First-principles data

HISS gives HfTaSeTe3 (space group Pm) a calculated band gap of 0.0 eV.